Within r2SCAN meta-GGA, a TiAs(0001) slab (P6_3/mmc) (a half-occupied layer of As termination above Ti) is found to have a tensile surface stress averaged over directions of 0.3 N/m.

Within r2SCAN meta-GGA, a tetragonal Ta(110) slab (P-42_1m) (2 Ta termination above 2 Ta and 4 Ta) is found to have a tensile surface stress averaged over directions of 3.1 N/m.

Within r2SCAN meta-GGA, the (010) surface of Ag2SbBS4 (Pmn21) (ending in 2 Ag over 2 S) is found to have a tensile surface stress averaged over directions of 0.0 N/m.

Within r²SCAN+rVV10, a NbS3-I(10-2) slab (S termination above a half-occupied layer of S, S, S, a half-occupied layer of Nb, S, S, S, a half-occupied layer of S and S) is found to have a tensile surface stress averaged over directions of 0.5 N/m.

Within r2SCAN meta-GGA, the (110) surface of ScNi2In (Fm-3m) (ending in ScNi2In over ScNi2In) is found to have a tensile surface stress averaged over directions of 2.0 N/m.

The (10-12) surface of Zr2N2Se (P63/mmc) (ending in Zr over N) was studied in r2SCAN meta-GGA, where its tensile surface stress averaged over directions equals 0.7 N/m.

Within r²SCAN+rVV10, the (001) surface of chalcopyrite ZnGeSb2 (I-42d) (ending in half a plane of Sb over ZnGe) is found to have a tensile surface stress averaged over directions of 0.8 N/m.

The (101) surface of TaPd (P4/nmm) (ending in Ta over Pd) was studied in r2SCAN meta-GGA, where its tensile surface stress averaged over directions equals 2.0 N/m.

an orthorhombic perovskite PbZrO3(010) slab (Pbam) (a half-occupied layer of O termination above O) was studied in r2SCAN meta-GGA, where its tensile surface stress averaged over directions equals 0.2 N/m.

The (010) surface of Magnéli phase Ti6O11 (P-1) (ending in O over TiO) was studied in r²SCAN+U, where its tensile surface stress averaged over directions equals -0.2 N/m.

Within r2SCAN meta-GGA, a TiPdSi(001) slab (Pnma) (Ti termination above Si) is found to have a tensile surface stress averaged over directions of 1.6 N/m.

a ScSnO2(0001) slab (R-3m) (a half-occupied layer of Sn termination above O) was studied in r2SCAN meta-GGA, where its tensile surface stress averaged over directions equals 0.3 N/m.

a 1T-VSe2(01-13) slab (P-3m1) (Se termination above V) was studied in r²SCAN+rVV10, where its tensile surface stress averaged over directions equals 0.5 N/m.

Within r2SCAN meta-GGA, a Co2FeAl(100) slab (P4/mmm) (a half-occupied layer of Co termination above FeAl) is found to have a tensile surface stress averaged over directions of 1.2 N/m.

Within r2SCAN meta-GGA, the (0001) surface of Sc3C (R-3m) (ending in half a plane of C over Sc) is found to have a tensile surface stress averaged over directions of -0.2 N/m.

Within r2SCAN meta-GGA, a double perovskite La2ZnRhO6(010) slab (a half-occupied layer of O termination above a half-occupied layer of O, La, O, ZnRh, O, La, 2 O, 2 O and La) is found to have a tensile surface stress averaged over directions of -0.1 N/m.

a Pt2PdSn(111) slab (P4/mmm) (Pt2PdSn termination above Pt2PdSn) was studied in r2SCAN meta-GGA, where its tensile surface stress averaged over directions equals 3.3 N/m.

a Sc5Sb4Te(010) slab (Immm) (Sc5Sb4Te termination above Sc5Sb4Te) was studied in r²SCAN+rVV10, where its tensile surface stress averaged over directions equals 1.4 N/m.

a La2NiIrZn4(010) slab (Amm2) (La2NiIrZn4 termination above La2NiIrZn4) was studied in r2SCAN meta-GGA, where its tensile surface stress averaged over directions equals 1.2 N/m.

a Ba4BiO6(11-20) slab (R-3c) (a half-occupied layer of Ba2Bi2 termination above 2 O) was studied in r2SCAN meta-GGA, where its tensile surface stress averaged over directions equals 1.6 N/m.

Within r2SCAN meta-GGA, a SrRh5As2(103) slab (Immm) (As termination above 2 Rh) is found to have a tensile surface stress averaged over directions of 1.2 N/m.

a MgIn8(100) slab (I4/mmm) (3 In termination above MgIn2) was studied in r2SCAN meta-GGA, where its tensile surface stress averaged over directions equals 1.0 N/m.

The (010) surface of KLi3PbO4 (P-1) (ending in K over O) was studied in r2SCAN meta-GGA, where its tensile surface stress averaged over directions equals 0.8 N/m.

Within r2SCAN meta-GGA, the (001) surface of YIrGa (Pnma) (ending in Y over Ir) is found to have a tensile surface stress averaged over directions of 1.2 N/m.